Calculated properties

| Crystal | System | Functional | Remark | Result |
|---|---|---|---|---|
| hydroxylated anatase TiO2(001) with 4.7×10¹⁴ cm⁻² terminal OH groups | reaction O-H* + O-Ti(OiPr)3* → (O)2Ti(OiPr)2* + iPrOH (later ligand exchange; following O-H* + Ti(OiPr)4 → O-Ti(OiPr)3* + iPrOH; the grafted Ti is bonded to one O and one OH of the surface), 1.28 nm² simulation cell | r2SCAN+rVV10 | this method missed its lab check on barriers | activation barrier 0.13 eV; reverse barrier (from the adsorbed products) 0.04 eV; overall barrier (largest rise from any state to a later one, desorption included) 1.53 eV |
| Ge(001)-(2×1):H surface, apart from the reacting sites | reaction H2Se(g) → SeH* + H* (dissociative adsorption) at the two atoms of one dimer (bare Ge and bare Ge), 2.56 nm² simulation cell | RPBE//r2SCAN+rVV10 | r2SCAN+rVV10 missed its lab check on barriers | activation barrier (from the adsorbed state) 0.15 eV; transition-state energy (relative to the separated reactants) -0.12 eV; reverse barrier 1.23 eV |
| (2×1)-reconstructed Si(100) surface with each dimer atom capped by a single Cl | etch step (*Si)2(*SiCl)SnCl + HCl(g) → (*Si)(*SiCl)SnCl2 + *SiH (HCl breaking the Sn-Si back bond; Sn in place of the reacting Si atom), lateral cell size: 1.18 nm² | HSE06-D3(BJ)//r2SCAN+rVV10 with a ωB97M-V cluster correction | r2SCAN+rVV10 missed its lab check on barriers; a higher saddle may lie on the way; a lower path may exist | activation barrier (from the adsorbed state) 1.95 eV; transition-state energy (relative to the separated reactants) 1.78 eV; reverse barrier 1.52 eV; overall barrier (largest rise from any state to a later one) 1.95 eV |
| AlN(10-10) with NH2 on every surface Al and H on every surface N, one per atom | reaction N-AlMe2* + N2H4 → N-AlMe(NHNH2)* + CH4 (co-reactant's ligand exchange; following N-H* + AlMe3 → N-AlMe2* + CH4; the grafted Al is bonded to one N and one NH2 of the surface), 0.93 nm² simulation cell | RPBE//r2SCAN+rVV10 | r2SCAN+rVV10 missed its lab check on barriers; a higher saddle may lie on the way; the saddle covers only part of the step | activation barrier (from the adsorbed state) 1.52 eV; transition-state energy (relative to the separated reactants) 1.69 eV; reverse barrier (from the adsorbed products) 2.41 eV; overall barrier (largest rise from any state to a later one, desorption included) 1.69 eV |
| fluorinated m-HfO2(-111), F areal density 18.3 × 10¹⁴ cm⁻² | ligand transfer F* + Zn(CH3)2 → CH3* + ZnF(CH3), which hands CH3 to a top Hf atom (originally bonded to 5 F and 3 O), in-plane supercell area: 1.31 nm2 | ωB97M-V//r2SCAN+rVV10 | r2SCAN+rVV10 missed its lab check on barriers; a lower path may exist; the starting site has a lower form; the surface is metastable, as it has a lower form | activation barrier (from the adsorbed state) 0.78 eV; transition-state energy (relative to the separated reactants) 0.31 eV; reverse barrier (from the adsorbed products) 0.65 eV; overall barrier (largest rise from any state to a later one, desorption included) 1.65 eV |
| clean (111) surface of copper | reaction HfCl4 → HfCl3* + Cl*, 0.88 nm² periodic slab model | r2SCAN+rVV10 | this method missed its lab check on barriers | activation barrier (from the adsorbed state) 0.13 eV; transition-state energy (relative to the separated reactants) -1.11 eV |
| clean (0001) surface of ruthenium | reaction OctSH → C8H17S* + H* (by C-H scission; OctSH = 1-octanethiol), 1.57 nm² periodic slab model | rev-vdW-DF2//r2SCAN+rVV10 | r2SCAN+rVV10 missed its lab check on barriers; crowded by its periodic images | activation barrier (from the adsorbed state) 0.71 eV |
| OH-terminated amorphous SiO2 (4.1 OH nm⁻²) | reaction hexyne → C6H10(HO)* (in which the surface's Si-O bond parts, with what it took from the surface in brackets; hexyne = 3-hexyne), 1.45 nm² periodic slab model | HSE06-D3(BJ)//r2SCAN+rVV10 | r2SCAN+rVV10 missed its lab check on barriers; one patch of a glass that a learned potential made; the slab has a lower form | activation barrier (from the adsorbed state) 2.16 eV; transition-state energy (relative to the separated reactants) 1.23 eV |
| Si(001)-(2×1):H at an in-plane strain of +3.0% | reaction Sn (second layer) + Si (top layer) → Sn (top layer) + Si (second layer) (direct exchange between the top two layers; the two bonded atoms swap places directly, with no adatom or vacancy to help), 2.51 nm² simulation cell | r2SCAN+rVV10 | not checked against measurements | activation barrier 3.23 eV; reverse barrier 3.06 eV; overall barrier (largest rise from any state to a later one) 3.23 eV |
| 2×1-reconstructed clean Si(001) | reaction SiH3CH3(g) → SiH2CH3* + H* (dissociative adsorption; SiH2CH3 goes to the C atom and H to the Si atom) at the two atoms of one dimer (bare Si and bare C), 2.36 nm² simulation cell | r2SCAN+rVV10 | this method missed its lab check on barriers | activation barrier (from the adsorbed state) 0.10 eV; transition-state energy (relative to the separated reactants) -0.34 eV; reverse barrier 1.97 eV; overall barrier (largest rise from any state to a later one) 0.10 eV |
| amorphous AlOF (a-AlOF) | ligand transfer F* + AlCl(CH3)2 → CH3* + AlFCl(CH3), which hands CH3 to a top Al atom (originally bonded to 4 F and 2 O), in-plane supercell area: 1.39 nm2 | r2SCAN+rVV10 | this method missed its lab check on barriers; a higher saddle may lie on the way; a lower path may exist; one site of one small amorphous model; other bonds change too; the barrier may be largely the molecule's release from another site; the starting site has a lower form | activation barrier (from the adsorbed state) 1.97 eV |
| OH-terminated α-Al2O3(0001) with a bridging-OH coverage of 15.3 per nm² | reaction O-H* + SiMe3(NC4H8) → O-SiMe3* + pyrrolidine (first ligand exchange), 1.37 nm² simulation cell | rev-vdW-DF2//r2SCAN+rVV10 | r2SCAN+rVV10 missed its lab check on barriers | activation barrier (from the adsorbed state) 2.00 eV; transition-state energy (relative to the separated reactants) 1.22 eV; reverse barrier (from the adsorbed products) 1.97 eV; overall barrier (largest rise from any state to a later one, desorption included) 2.00 eV |
| (01-12) face of α-AlF3 after addition of one AlF3 formula unit | ligand transfer F* + Al(CH3)3 → CH3* + AlF(CH3)2, which hands CH3 to the added Al atom (originally bonded to 5 F), in-plane supercell area: 1.92 nm2 | ωB97M-V//r2SCAN+rVV10 | r2SCAN+rVV10 missed its lab check on barriers; a higher saddle may lie on the way; much of the barrier may be the way back from a partly reacted state; the barrier may be largely the molecule's release from another site | activation barrier (from the adsorbed state) 1.52 eV; transition-state energy (relative to the separated reactants) -0.37 eV; reverse barrier (from the adsorbed products) 2.09 eV; overall barrier (largest rise from any state to a later one, desorption included) 2.11 eV |
| HfAl2O5 in non-crystalline form | reaction Al-O + NH3 → Al-NH2 + H-O of one molecule with one Al-O bond, at one 1.83 Å bond picked for a low transition state and for a low product, with the attacked Al bonded to 4 O, and the leaving O to 2 Al and 1 Hf at angles of 109° and 132° to the bond | rev-vdW-DF2 on r2SCAN+rVV10 geometries | barely checked against measurements; a learned potential made the glass; other bonds change too; probably about 0.2 eV too low, to judge by coupled cluster on molecules; the search is unsure in glasses with a metal; includes the molecule's move from another atom, where it may react more easily | activation barrier (from the molecule's lowest state beside the bond) 1.09 eV |
| Cu2O(100) with 5.6 bridging OH per nm² (a model of copper's native oxide) | reaction O-H* + HfI4 → O-HfI3* + HI, 1.43 nm² cell | r2SCAN+rVV10 | this method missed its lab check on barriers; includes a rearrangement of the surface | activation barrier (from the adsorbed state) 1.08 eV |
| (0001) surface of β-Si3N4 terminated by NH2 (6.0 nm⁻²) and NH (6.0 nm⁻²) | etch step (*N)2(*NH)TiF + H2O(g) → (*N)2TiF(OH)···*NH2 (H2O adding across the Ti-N back bond (to *NH); Ti in place of the reacting Si atom), lateral cell size: 1.50 nm² | HSE06-D3(BJ)//r2SCAN+rVV10 | r2SCAN+rVV10 missed its lab check on barriers | activation barrier (from the adsorbed state) 0.76 eV; transition-state energy (relative to the separated reactants) 0.25 eV; reverse barrier 0.59 eV |
| bare Ir(111) | reaction C5H5* → C5H4* + H* (ligand's decomposition on a metal; following CpH → C5H5* + H), 1.02 nm² cell | RPBE//r2SCAN+rVV10 | - | activation barrier 1.25 eV; reverse barrier 0.39 eV |
| dimerized Si0.5Ge0.5(100)-(2×1) with all dimer atoms singly capped by chlorine | etch step (*Ge)(*Si)(*SiCl)GeCl + HCl(g) → (*Ge)(*Si)GeCl2 + *SiHCl (HCl breaking the Ge-Si dimer bond), at the Ge that starts bonded to Cl at 2.16, Si at 2.41, Si at 2.47 and Ge at 2.44 Å, whose 2.47 Å bond breaks, 1.22 nm² cell | r2SCAN+rVV10 | this method missed its lab check on barriers; a lower path may exist; one random arrangement of the alloy | activation barrier (from the adsorbed state) 1.82 eV; transition-state energy (relative to the separated reactants) 1.65 eV; reverse barrier 1.57 eV; overall barrier (largest rise from any state to a later one) 1.82 eV |
| amorphous WO3 with 4.1 OH per nm² (a model of tungsten's native oxide) | reaction Ru(cymene)(chd) → C16H21Ru* + H* (by C-H scission; Ru(cymene)(chd) = (1,3-cyclohexadiene)(p-cymene)ruthenium), 1.46 nm² cell | rev-vdW-DF2//r2SCAN+rVV10 | r2SCAN+rVV10 missed its lab check on barriers; a lower path may exist; an electron probably moves on adsorption; one patch of a glass that a learned potential made; the adsorbed molecule is an ion | activation barrier (from the adsorbed state) 1.49 eV |
| fluorinated β-Ga2O3(010), with 11.6 F per nm² | ligand transfer F* + SiCl4 → Cl* + SiFCl3, which hands Cl to a top Ga atom (originally bonded to 3 F and 2 O), 1.37 nm² cell | RPBE//r2SCAN+rVV10 | r2SCAN+rVV10 missed its lab check on barriers; the surface is metastable, as it has a lower form | activation barrier (from the adsorbed state) 0.40 eV; transition-state energy (relative to the separated reactants) 1.08 eV; reverse barrier (from the adsorbed products) 0.57 eV |
| clean (110) surface of tungsten | reaction C4H10O3P* + H2O → BuPO3H2 + OH* at a full inhibitor layer of butylphosphonic acid (bound by BuPO3H2 → PC4H10O3* + ½ H2; 5.4 per nm²), 1.48 nm² periodic slab model | optB88-vdW//r2SCAN+rVV10 | r2SCAN+rVV10 missed its lab check on layers' densities and losses | activation barrier (from the adsorbed state) 1.07 eV; transition-state energy (relative to the separated reactants) 0.90 eV; reaction energy (from the separated reactants to the separated products, with the surface annealed) 1.47 eV |
| clean (110) surface of GaP | reaction Mg (adatom) + Ga (top layer) → Mg (top layer) + Ga (adatom) (an adatom's exchange into the top layer), 1.25 nm² simulation cell | RPBE//r2SCAN+rVV10 | not checked against measurements | activation barrier 0.99 eV; reverse barrier (from an intermediate) 1.01 eV |
| non-crystalline SiCN hydrogenated to 39 at.% H (cell formula Si36N22C28H54) | reaction Si-C + CH3OH → Si-OCH3 + H-C of one molecule with one Si-C bond, for the bond with the lowest-energy transition state found | r2SCAN+rVV10 | barely checked against measurements; the glass is a bond-switching model; probably about 0.2 eV too low, to judge by coupled cluster on molecules | activation barrier (from the molecule's lowest state beside the bond) 0.93 eV |
| MgSiO3 in non-crystalline form | reaction Si-O + NH3 → Si-NH2 + H-O of one molecule with one Si-O bond, single site picked for low TS energy, d(Si–O) = 1.65 Å, attacked Si coordination 4 O, leaving O coordination 1 Si + 2 Mg, angles to the bond at that O = 93°, 113° | r2SCAN+rVV10 | barely checked against measurements; a learned potential made the glass; other bonds change too; probably about 0.2 eV too low, to judge by coupled cluster on molecules; the search is unsure in glasses with a metal; the highest of 2 saddles; includes the molecule's move from another atom, where it may react more easily | activation barrier (from the molecule's lowest state beside the bond) 1.91 eV |
| Mg-substituted GaN(0001) (one Mg at the closest equivalent top-layer position with no bond to the reaction site, surface otherwise H-covered) | reaction NH3(g) + CH3* → NH2* + CH4(g) (exchange with a surface group; the molecule's H atom bonds to the surface group's C atom, and the rest of the molecule stays on the surface) at a surface Ga atom, θ(H) = 3/4, H adsorbed on a neighbouring Ga atom, in-plane cell area 1.05 nm² | r2SCAN+rVV10 | not checked against measurements; other bonds change too; the surface rearranged as it relaxed | activation barrier (from the start of the path) 1.45 eV; transition-state energy (relative to the separated reactants) -0.29 eV; reverse barrier (from the adsorbed products) 0.48 eV |
| TiN(100) (clean surface) | reaction Hf(NMe2)4 → C8H23HfN4* + H* (by C-H scission, with the H going to the surface's N; Hf(NMe2)4 = tetrakis(dimethylamido)hafnium), 1.16 nm² periodic slab model | optB88-vdW//r2SCAN+rVV10 | r2SCAN+rVV10 missed its lab check on barriers; crowded by its periodic images | activation barrier (from the adsorbed state) 1.42 eV; transition-state energy (relative to the separated reactants) -1.39 eV |
| In2O3 in non-crystalline form | reaction In-O + H2O → In-OH + H-O of one molecule with one In-O bond, for the bond with the lowest-energy transition state found | r2SCAN on r2SCAN+rVV10 geometries | barely checked against measurements; a learned potential made the glass; probably about 0.2 eV too low, to judge by coupled cluster on molecules; the search is unsure in glasses with a metal; the molecule may have easier ways to react; the attacked bond doesn't fully break | activation barrier (from the molecule's lowest state beside the bond) 0.47 eV |
| clean, fully strained Si0.25Ge0.75(001)-2×1, lattice-matched in plane to Si (strain −3.0%) | reaction Si2H6(g) → Si2H5* + H* (dissociative adsorption) at the two atoms of one dimer (bare Si and bare Si), 2.36 nm² simulation cell | RPBE//r2SCAN+rVV10 | r2SCAN+rVV10 missed its lab check on barriers; one random arrangement of the alloy | activation barrier (from the adsorbed state) 0.19 eV; transition-state energy (relative to the separated reactants) 0.38 eV; reverse barrier 1.86 eV; overall barrier (largest rise from any state to a later one) 0.38 eV |
| clean (110) surface of molybdenum | reaction [C4H9S]* + Mo(PhEt)2 → [C4H9S]Mo(PhEt)* + PhEt (Mo(PhEt)2 = bis(ethylbenzene)molybdenum) at a full inhibitor layer of butanethiol (bound by BuSH → C4H9S* + ½ H2; 5.9 per nm²), less one molecule per cell,, 1.54 nm² periodic slab model | r2SCAN+rVV10 | not checked against measurements; from a constrained structure, not a true saddle; its electronic state is in doubt | activation barrier (from the adsorbed state) 5.59 eV |